Within r²SCAN+rVV10, a (100)-oriented cubic PtBaAs surface (Pt-terminated, with Ba beneath) is found to have an average surface stress (f<sub>xx</sub> + f<sub>yy</sub>)/2 (positive in tension) of 0.7 N/m.

a (100)-oriented Ir<sub>7</sub>Mg<sub>4</sub>As<sub>6</sub> surface in Im-3m, No. 229 (terminated by a half layer of Mg<sub>4</sub>Ir<sub>2</sub>, with As beneath) was studied in DFT-r2SCAN, where its average surface stress (f<sub>xx</sub> + f<sub>yy</sub>)/2 (positive in tension) equals 2.2 N/m.

a (0001)-oriented D019 SnMg<sub>3</sub> surface (SnMg3-terminated, with SnMg3 beneath) was studied in DFT-r2SCAN, where its average surface stress (f<sub>xx</sub> + f<sub>yy</sub>)/2 (positive in tension) equals 0.7 N/m.

a (110)-oriented Heusler InAu<sub>2</sub>Tm surface (InAu2Tm-terminated, with InAu2Tm beneath) was studied in DFT-r2SCAN, where its average surface stress (f<sub>xx</sub> + f<sub>yy</sub>)/2 (positive in tension) equals 2.1 N/m.

a (10-1)-oriented Bi<sub>3</sub>SeS<sub>3</sub> surface in P2<sub>1</sub>/m, No. 11 (terminated by a half layer of Bi, with SeS<sub>2</sub> beneath) was studied in r²SCAN+rVV10, where its average surface stress (f<sub>xx</sub> + f<sub>yy</sub>)/2 (positive in tension) equals -0.5 N/m.

a (001)-oriented Nb<sub>2</sub>P<sub>3</sub>O<sub>12</sub> surface in C2/c, No. 15 (NbO<sub>2</sub>-terminated, with O beneath) was studied in DFT-r2SCAN, where its average surface stress (f<sub>xx</sub> + f<sub>yy</sub>)/2 (positive in tension) equals 1.0 N/m.

The (100) surface of A15 V3Ga in Pm-3n (ending in half a plane of V over V2Ga) was studied in DFT-r2SCAN, where its average surface stress (f<sub>xx</sub> + f<sub>yy</sub>)/2 (positive in tension) equals 1.8 N/m.

The (010) surface of YAlGe in Cmcm (ending in half a plane of Al over Ge) was studied in DFT-r2SCAN, where its average surface stress (f<sub>xx</sub> + f<sub>yy</sub>)/2 (positive in tension) equals 0.3 N/m.

The (001) face of scandium(III) selenide (Sc<sub>2</sub>Se<sub>3</sub>) in Fddd, No. 70 (ScSe<sub>2</sub>-terminated, with Sc<sub>2</sub>Se<sub>2</sub> beneath) was studied in DFT-r2SCAN, where its average surface stress (f<sub>xx</sub> + f<sub>yy</sub>)/2 (positive in tension) equals 0.1 N/m.

Within DFT-r2SCAN, the (001) surface of NaLa2OsO6 in P21/c (ending in half a plane of La over O) is found to have an average surface stress (f<sub>xx</sub> + f<sub>yy</sub>)/2 (positive in tension) of 0.5 N/m.

a (001)-oriented Sn<sub>3</sub>Ag<sub>2</sub>Se<sub>4</sub> surface in C2/m, No. 12 (Ag-terminated, with Se beneath) was studied in r²SCAN+rVV10, where its average surface stress (f<sub>xx</sub> + f<sub>yy</sub>)/2 (positive in tension) equals -0.3 N/m.

a (001)-oriented Sc<sub>3</sub>YO<sub>6</sub> surface in P2<sub>1</sub>/m, No. 11 (O-terminated, with ScO beneath) was studied in DFT-r2SCAN, where its average surface stress (f<sub>xx</sub> + f<sub>yy</sub>)/2 (positive in tension) equals -0.8 N/m.